First-principles data

amorphous SiCN:H dielectric whose H atomic fraction is 39% (represented by Si$_{36}$N$_{22}$C$_{28}$H$_{54}$), reaction Si-H + CH3OH → Si-OCH3 + H2 of one molecule with one Si-H bond, at one 1.5 Å Si–H bond selected for a low transition-state energy, attacked Si coordinated by 2 H, 1 N and 1 C, leaving H by 1 Si by r2SCAN+rVV10 (remark: this method missed its lab check on reaction energies; the glass is a bond-switching model) → reaction Gibbs energy including by-product desorption to the gas phase at 25 °C and 1 bar of each gas -1.08 eV, reaction Gibbs energy including by-product desorption to the gas phase at 400 °C and 1 bar of each gas -0.88 eV, reaction Gibbs energy including by-product desorption to the gas phase at 900 °C and 1 bar of each gas -0.67 eV
ZB gallium arsenide, Ge at the As position, defects of charge -1, ignoring scattering from mobile carriers by r2SCAN + T-matrix and Boltzmann transport (remark: this method missed its lab check on dopants that give free carriers; the defect's scattering is probably a little low; the change in the bonds probably reaches beyond the atoms calculated) → lattice thermal conductivity at 300 K for a defect concentration of 1 × 10¹⁷ cm⁻³ 42.6 W/(m K), 300 K lattice thermal conductivity at a defect density of 1E18 cm-3 42.5 W/(m K), κ$_{lat}$(300 K) at a defect concentration of 1×10¹⁹ cm⁻³ 42.2 W/(m K), lattice thermal conductivity κ$_L$ (300 K, 1e20 defects/cm³) 39.7 W/(m K), lattice thermal conductivity (LTC) with 1 × 10^21 defects/cm^3 at T = 300 K 29.3 W/(m K)
amorphous HfO$_2$ surface with an OH density of 6.7 nm⁻², reaction O-H* + HfCp(NMe2)3 → O-Hf(C5H5)(NMe2)2* + HNMe2 (HfCp(NMe2)3 = (cyclopentadienyl)tris(dimethylamido)hafnium) at a full inhibitor layer of iodoethane (bound by EtI → C2H5* + I*; 1.7 per nm²), surface cell area 1.19 nm², p = 10 Pa by transition-state theory on HSE06-D3(BJ)//r2SCAN+rVV10 (remark: not checked against measurements; a spectator ligand has slipped on or left its metal; from a constrained structure, not a true saddle; one patch of a glass that a learned potential made; with estimated vibrations) → log10 of the rate constant of the reverse reaction in s⁻¹ at 250 °C 6.8
InGaZnO4 (P2/m), N on O's site next to Zn on Ga's site, Ga and Zn ordered in rows, charge +1, spin 1/2, on the O site with 2 Ga and 2 Zn at a mean 1.99 Å, about Cs symmetry, nucleus: O with 1 N at 1.35 Å and 1 In at 2.14 Å, 1.35 Å from the atom with the most spin by HSE06 (remark: this charge is never the stable one) → a$_{iso}$(¹⁷O) -34.2 MHz, ¹⁷O anisotropic hfi parameter (A∥ − a)/2 -58.9 MHz, oxygen-17 quadrupole coupling constant (QCC) -11.1 MHz, EFG asymmetry parameter η 0.69, N↑ − N↓ in the atom's Voronoi cell 0.336 electrons, atomic s spin population ρ$_s$ (PAW sphere) 0.006 electrons
gaseous BCl2(NSi2H6), name: dichloro(disilylamino)borane by PBE0-D3(BJ)//ωB97X-D3(BJ) → vertical ionisation energy (VIE) 10.17 eV
silicon-I, Pd-H pair (Pd$_\text{Si}$–H$_\text{i}$), charge +1, Cs symmetry, local vibrational mode: the 2nd highest of 2, mainly a stretch of Si-H by r²SCAN (remark: less sure, as it changed much in a smaller cell) → fraction of the mode's kinetic energy localized on the defect's H atom 0.96, squared amplitude of the normalized mass-weighted eigenvector on a Si atom 1.63 Å from the defect H 0.04, angle of the mode eigenvector to a ⟨100⟩ axis at the defect's hydrogen atom 27 °
gaseous NbOCl, name: chlorooxoniobium by binary-encounter-Bethe (BEB) theory on Hartree-Fock orbitals with an ωB97M-V threshold (remark: not checked against measurements; Hartree-Fock's electronic state may differ from DFT's) → electron-impact ionisation rate coefficient for Maxwellian electrons at kT = 2 eV 3.6e-16 m³/s, electron-impact ionisation rate coefficient for Maxwellian electrons at kT = 3 eV 2.5e-15 m³/s, electron-impact ionisation rate coefficient for Maxwellian electrons at kT = 5 eV 1.4e-14 m³/s, electron-impact ionisation rate coefficient for Maxwellian electrons at kT = 10 eV 6.9e-14 m³/s
a-In$_2$O$_3$:O_i, at a site where it rests at charge 0 as a peroxide ion, with O bonded to In at 2.24 Å, In at 2.37 Å, In at 2.47 Å, and O bonded to In at 2.28 Å, In at 2.29 Å, In at 2.31 Å, Fermi level at the conduction band minimum, against ½O2 by HSE06 (remark: a learned potential made the glass; not checked against measurements, and a related check on crystals missed; one site in one model) → formation energy in charge state 0 0.61 eV, formation energy in charge state -2 -0.21 eV
hydrogenated amorphous SiC with 42 atomic percent hydrogen (simulated as Si$_{40}$C$_{44}$H$_{60}$), reaction Si-H + H2 → Si-H + H2 of one molecule with one Si-H bond, at one 1.5 Å bond picked for a low product, with the attacked Si bonded to 1 H and 3 C, and the leaving H to 1 Si, before the molecule comes by r2SCAN+rVV10 (remark: the glass is a bond-switching model) → Bader charge on Si at the site of attack 2.70 e, Bader charge on the leaving H atom -0.67 e
breakup of the free negative ion TiCl$_4$(AsH$_3$)⁻ into TiCl$_3$(AsH$_3$) and Cl⁻ fragments by ωB97M-V//ωB97X-D3(BJ) (remark: not checked against measurements; far from the other functionals) → E$_{diss}$ at 0 K 2.61 eV
anatase titanium dioxide, C at an interstitial site by DD-RSH-CAM (remark: a lower state may be missing; not converged with the cell's size; this method missed its lab check on levels) → emission FWHM at 300 K for hole capture in charge state +3 0.76 eV
amorphous Si$_3$N$_4$ with surface densities of 4.3 NH$_2$ and 4.3 NH per nm², butylamine adsorbed, cell footprint 1.16 nm² by optB88-vdW//r2SCAN+rVV10 (remark: not checked against measurements; one patch of a glass that a learned potential made; the slab has a lower form) → molecular adsorption energy (negative if bound) -0.95 eV
2H-MoSe2 (P63/mmc), Zr on Mo's site by r2SCAN+rVV10 (remark: this charge state isn't settled) → QTAIM charge of the Zr atom with the defect in the 0 charge state 1.78 e
a shorted capacitor of polar (Pca21) Hf0.5Zr0.5O2 (111) between Ru(0001) electrodes, 6 cation planes thick, ordered alloy, hcp Ru strained to fit the film, abrupt single-domain model, polarization counted from cubic fluorite, with 1/2 O removed for each outermost cation at its top interface, polarized toward the top interface, planes counted from the interface that the polarization points away from by r2SCAN+rVV10 (remark: not checked against measurements) → layer-resolved out-of-plane cation–anion polar shift (cation layer 1) 0.14 Å, layer-resolved out-of-plane cation–anion polar shift (cation layer 2) 0.16 Å, layer-resolved out-of-plane cation–anion polar shift (cation layer 3) 0.16 Å, layer-resolved out-of-plane cation–anion polar shift (cation layer 4) 0.15 Å, layer-resolved out-of-plane cation–anion polar shift (cation layer 5) 0.15 Å
amorphous multicomponent oxide with In, Ga and Zn cations in a mole ratio of 3:1:2, In atom (bonded to 6 O; 3.87 Å from the defect) at interstitial H (charge -1; as H on metal; nearest metals Ga at 1.7 Å, In at 1.9 Å, Zn at 2.2 Å, Ga at 3.0 Å and In at 3.4 Å) by r²SCAN (remark: such values missed their lab check, which had only other elements; a learned potential made the glass; the structure isn't a minimum in HSE06; usually not the lowest form at this charge) → ¹¹⁵In C_Q 179 MHz, EFG asymmetry parameter η 0.15
LuAl$_3$ (Pm-3m), native Al interstitial by r²SCAN (remark: another form has nearly the same energy) → ΔV$_{rel}$, 216-site supercell 24.8 Å3, minimum interatomic distance between the defect atom and Al 2.60 Å
sapphire (alumina), interstitial Ru diffusion, path: the lowest for long-range travel along one line, charge +2 by HSE06 (remark: not checked against measurements) → migration energy 4.45 eV, migration volume (positive if pressure raises the barrier) 6.2 Å3, ∂E$_m$/∂ε$_{biax}$ in the (001) plane, tensile strain positive -128 meV/%, lower limit over orientations of the slope of hopping barrier versus tensile strain, uniaxial loading along [100] -121 meV/%, max. dE_m/dε over orientations (uniaxial stress ∥ [100], tensile ε > 0) -6 meV/%
CF$_2$ on a-SiO$_2$ with 2.1 OSiMe3 and 2.1 OH per nm², non-dissociative adsorption, θ = 0.69 nm⁻² by r2SCAN+rVV10 (remark: one small patch, and a learned potential made the glass; the surface is metastable, as it has a lower form; at best metastable, as a reacted form is lower in r2SCAN+rVV10) → minimum non-bonding separation of adsorbate C from surface H 2.23 Å, largest change in d(C–F) from the free to the adsorbed molecule -0.009 Å
bismuth iridate (Fd-3m), r2SCAN-relaxed structure by PBEsol + Boltzmann transport with a constant mean free path (remark: the same calculation in r2SCAN missed its lab check) → initial slope dρ_H/dB of the ordinary Hall resistivity at 295 K (negative if electron-like) 4.11 ×10⁻¹⁰ m³/C
gas-phase H$_2$ activation by RhCl(CO)$_2$ through oxidative addition to yield RhH$_2$Cl(CO)$_2$ by transition-state theory with Eckart tunneling on r2SCAN-D4//ωB97X-D3(BJ) (remark: the same calculation in ωB97M-V missed its lab check on rates; overstated, as the saddle lies below the reactants; may be far slower at low pressure) → common logarithm of the high-pressure limiting rate coefficient in cm³ molecule⁻¹ s⁻¹ at 100 °C -9.2, common logarithm of the high-pressure limiting rate coefficient in cm³ molecule⁻¹ s⁻¹ at 200 °C -9.8, common logarithm of the high-pressure limiting rate coefficient in cm³ molecule⁻¹ s⁻¹ at 300 °C -10.2, common logarithm of the high-pressure limiting rate coefficient in cm³ molecule⁻¹ s⁻¹ at 400 °C -10.5
hfac* + HCOOH* → Hhfac* + HCOO* on Ir(211), Hhfac: hexafluoroacetylacetone (enol), hfac: hexafluoroacetylacetonate by r2SCAN+rVV10//rev-vdW-DF2 (remark: the same calculation in rev-vdW-DF2 missed its lab check) → E$_a$ relative to separately adsorbed reactants 0.40 eV
bare molybdenum(110), reaction RuCpEt(CO)2 → Ru(C5H5)Et(CO)* + CO* (RuCpEt(CO)2 = dicarbonyl(cyclopentadienyl)(ethyl)ruthenium), cell footprint 1.12 nm² by r2SCAN+rVV10 (remark: not checked against measurements) → reaction energy before product desorption, relative to the separated reactants -4.75 eV
Gd-doped wurtzite AlN with Gd on 33.3% of cation sites, (0001) thin film under -2% biaxial strain, one quasirandom Al$_{32}$Gd$_{16}$N$_{48}$ supercell, monodomain state by LDA (remark: the same calculation in r2SCAN+rVV10 missed its lab check) → effective d$_{33}$ of a film clamped by its substrate, along the film normal 5.53 pm/V
one added water molecule (whole or as two hydroxyls) in amorphous Ga-Zn oxide (Ga:Zn = 2:1), at a site beside a void where it rests at charge 0 as two hydroxyls, with O bonded to Ga at 1.87 Å, Zn at 2.12 Å, and O bonded to Ga at 1.92 Å, Zn at 2.05 Å, Zn at 2.16 Å, Fermi level at the conduction band minimum, against water vapour by DD-PBE0 (remark: a learned potential made the glass; not checked against measurements, and a related check on crystals missed; without dispersion; one site in one model; includes a lasting rearrangement of the glass) → formation energy in charge state 0 -0.95 eV
AlN(0001) with its top Al layer fully capped by NH$_2$ and NH$_3$ in a 3:1 ratio, Cl atom (bonded to Hf; accepting an H bond from N; one of 4 alike) of intact adsorbed HfCl4, at a coverage of 1.00/nm² by PBEsol ΔSCF on r2SCAN+rVV10 geometries (remark: its lab check passed, but had no case like this; the slab has an unscreened polarization field; the slab's own field lowers the top's lines by roughly 0.55 eV against the substrate's) → Cl 2p3/2 core ionization energy (relative to the vacuum level of the surface with no adsorbate, calibrated using one experimental peak) 201.61 eV
zinc-blende aluminum antimonide, W at the Al position by HSE06 → ZPL (e⁻ capture at q = +1) 0.99 eV
solution-phase reaction H$_2$O + GeH(GeH$_3$)(SiH$_3$)$_2$ → GeH(OH)(GeH$_3$)(SiH$_3$) + SiH$_4$ (solvent: water), 1 M undissociated species in pure water, implicit solvent only by PBE0-D3(BJ)/SMD//B3LYP-D4 (remark: checked against only a few measurements) → Gibbs free energy of reaction at 25 °C 18.7 kJ mol⁻¹
layered hexagonal (held flat) Al0.67Sc0.33N with Ti on 12.5% of the cation sites and compensating vacancies on 4.17% of the cation sites, stress-free, one quasi-random Al24Sc16Ti6N48 cell by PBEsol (remark: not checked against measurements) → lattice parameter a 3.469 Å, c lattice parameter 4.270 Å
one oxygen atom introduced into the amorphous WSi$_2$ structure, 1.70, 1.75 and 1.91 Å from nearby silicon atoms, at one cell's lowest-energy site by r²SCAN (remark: a learned potential made the glass) → vibration frequency of the softest of the three oxygen modes in a static host 304 cm-1, vibrational wavenumber of O in the frozen host (intermediate of three modes) 401 cm-1, O vibrational frequency (frozen host, highest of three modes) 700 cm-1
amorphous In-Zn oxide (In:Zn = 2:1), In atom (neighbours O at 2.04, 2.06, 2.14, 2.15 and 2.41 Å; nearest metal In at 3.07 Å; 5.38 Å from the defect) at an O vacancy (charge +1; the missing O was bonded to 4 In; nearest metals In at 2.0 Å, In at 2.3 Å, In at 2.4 Å, In at 2.8 Å and Zn at 3.7 Å) by LAK on r2SCAN geometries (remark: a learned potential made the glass; the structure isn't a minimum in HSE06; it may ionize in a larger cell; this form is never the stable one in HSE06) → s contribution to the local spin moment in the PAW sphere 0.002 electrons, p contribution to the atom's net spin in its projector augmented-wave (PAW) sphere 0.001 electrons, atomic d spin population ρ$_d$ within the PAW radius 0.000 electrons
conversion of surface-bound cyclo[CCCH$_2$CH$_2$CCHCHCH$_2$] to cyclo[CCCH$_2$CHCCHCHCH$_2$] by O adatoms, with OH* as co-product, on Rh(211) by optB88-vdW//rev-vdW-DF2 (remark: the same calculation in rev-vdW-DF2 missed its lab check) → E$_a$ relative to separately adsorbed reactants 1.28 eV
wurtzite gallium nitride (P6$_3$mc), Nb at the Ga position, M$_{tot}$ = 0 μ_B at q = +2, M$_{tot}$ = 1 μ_B at q = +1 by HISS (remark: this method missed its lab check) → (+2/+1) CTL above the VBM 2.56 eV, (+2/+1) CTL below the CBM 1.50 eV